Crystal & Symmetry & System & Functional & Remark & Result \\
\hline
Sr2RhO4 & I4/mmm & dilute Fe solute & DFT (r2SCAN) & it replaces Rh & heat of solution ΔH$_{sol}$ at the solubility limit -0.07 eV; volume difference relative to the pure host -1.7 Å³ per solute atom; magnetic moment m of the solute 3.6 Bohr magnetons \\
EuCdPb & P6$_{3}$mc, #186 & dilute limit of P doping & DFT (r2SCAN) & it replaces Pb & heat of solution ΔH$_{sol}$ at the solubility limit 1.20 eV; volume difference relative to the pure host -14.7 Å³ per solute atom \\
Mo2C & P-31m & dilute Sn solute & DFT (r2SCAN) & it replaces Mo & heat of solution ΔH$_{sol}$ at the solubility limit 2.86 eV; volume difference relative to the pure host 5.0 Å³ per solute atom \\
Ti$_{2}$GeSi & P2$_{1}$/m, #11 & dilute limit of Ga doping & DFT (r2SCAN) & it replaces Ge & heat of solution ΔH$_{sol}$ at the solubility limit 0.16 eV; volume difference relative to the pure host 0.4 Å³ per solute atom \\
Ti$_{8}$AlC$_{4}$ & I4/m, #87 & dilute limit of Mg doping & DFT (r2SCAN) & it replaces Al & heat of solution ΔH$_{sol}$ at the solubility limit 0.03 eV; volume difference relative to the pure host 4.4 Å³ per solute atom \\
Fe$_{4}$Pt & I4/m, #87 & dilute limit of Cu doping & DFT (r2SCAN) & it replaces Pt & heat of solution ΔH$_{sol}$ at the solubility limit 0.48 eV; volume difference relative to the pure host -3.3 Å³ per solute atom \\
Ta3B2 & P4/mbm & dilute Si solute & DFT (r2SCAN) & it replaces B & heat of solution ΔH$_{sol}$ at the solubility limit 0.97 eV; volume difference relative to the pure host 8.0 Å³ per solute atom \\
Zr$_{6}$Co$_{16}$Si$_{7}$ & Fm-3m, #225 & dilute limit of La doping & DFT (r2SCAN) & it replaces Zr & heat of solution ΔH$_{sol}$ at the solubility limit 1.51 eV; volume difference relative to the pure host 8.8 Å³ per solute atom \\
Y$_{2}$BiO$_{2}$ & I4/mmm, #139 & dilute limit of Co doping & DFT (r2SCAN) & it replaces Bi & heat of solution ΔH$_{sol}$ at the solubility limit 2.28 eV; volume difference relative to the pure host 8.3 Å³ per solute atom; magnetic moment m of the solute 2.0 Bohr magnetons \\
Cr$_{3}$B$_{4}$ & Immm, #71 & dilute limit of Sn doping & DFT (r2SCAN) & it replaces Cr & heat of solution ΔH$_{sol}$ at the solubility limit 4.00 eV; volume difference relative to the pure host 10.5 Å³ per solute atom \\
TiPt$_{8}$ & I4/mmm, #139 & dilute limit of Ba doping & DFT (r2SCAN) & it replaces Ti & heat of solution ΔH$_{sol}$ at the solubility limit 4.83 eV; volume difference relative to the pure host 17.2 Å³ per solute atom \\
Ni2Ta9S6 & P-62m & dilute Al solute & DFT (r2SCAN) & it replaces Ni & heat of solution ΔH$_{sol}$ at the solubility limit 0.75 eV; volume difference relative to the pure host 3.7 Å³ per solute atom \\
Fe$_{2}$Si & P-3m1, #164 & dilute limit of In doping & DFT (r2SCAN) & it replaces Si & heat of solution ΔH$_{sol}$ at the solubility limit 2.61 eV; volume difference relative to the pure host 9.8 Å³ per solute atom \\
YSi2 & P6/mmm & dilute Ta solute & DFT (r2SCAN) & it replaces Si & heat of solution ΔH$_{sol}$ at the solubility limit 2.38 eV; volume difference relative to the pure host 11.8 Å³ per solute atom; E$_{bind}$ of the solute with its most strongly bound neighboring vacancy -0.04 eV \\
Ta$_{3}$GaC$_{2}$ & P6$_{3}$/mmc, #194 & dilute limit of Cu doping & DFT (r2SCAN) & it replaces Ga & heat of solution ΔH$_{sol}$ at the solubility limit 0.76 eV; volume difference relative to the pure host 0.0 Å³ per solute atom \\
Cr$_{2}$As & P-62m, #189 & dilute limit of Fe doping & DFT (r2SCAN) & it replaces Cr & heat of solution ΔH$_{sol}$ at the solubility limit 0.32 eV; volume difference relative to the pure host -1.2 Å³ per solute atom; magnetic moment m of the solute -2.5 Bohr magnetons \\
Ni$_{2}$HfSb & P6$_{3}$/mmc, #194 & dilute limit of Cu doping & DFT (r2SCAN) & it replaces Ni & heat of solution ΔH$_{sol}$ at the solubility limit 0.49 eV; volume difference relative to the pure host 2.1 Å³ per solute atom \\
C49 HfGe$_{2}$ & - & dilute limit of V doping & DFT (r2SCAN) & it replaces Hf & heat of solution ΔH$_{sol}$ at the solubility limit 1.18 eV; volume difference relative to the pure host -5.0 Å³ per solute atom; magnetic moment m of the solute 1.7 Bohr magnetons \\
Mo2Ga2C & P63/mmc & dilute Al solute & DFT (r2SCAN) & it replaces Ga & heat of solution ΔH$_{sol}$ at the solubility limit 0.29 eV; volume difference relative to the pure host -2.7 Å³ per solute atom \\
LaNiSn & Pnma & dilute Ir solute & DFT (r2SCAN) & it replaces Ni & heat of solution ΔH$_{sol}$ at the solubility limit 0.23 eV; volume difference relative to the pure host 2.7 Å³ per solute atom \\
CoRu7 & P-6m2 & dilute P solute & DFT (r2SCAN) & it replaces Ru & heat of solution ΔH$_{sol}$ at the solubility limit 1.43 eV; volume difference relative to the pure host -1.5 Å³ per solute atom \\
Hf$_{5}$Te$_{4}$ & I4/m, #87 & dilute limit of Al doping & DFT (r2SCAN) & it replaces Te & heat of solution ΔH$_{sol}$ at the solubility limit 1.48 eV; volume difference relative to the pure host -2.3 Å³ per solute atom \\
YMg$_{2}$Cu$_{9}$ & P6$_{3}$/mmc, #194 & dilute limit of P doping & DFT (r2SCAN) & it replaces Cu & heat of solution ΔH$_{sol}$ at the solubility limit 1.31 eV; volume difference relative to the pure host 0.2 Å³ per solute atom \\
Zr$_{3}$Ti$_{2}$Ga$_{3}$ & P6$_{3}$/mcm, #193 & dilute limit of Te doping & DFT (r2SCAN) & it replaces Ga & heat of solution ΔH$_{sol}$ at the solubility limit -0.41 eV; volume difference relative to the pure host 4.7 Å³ per solute atom \\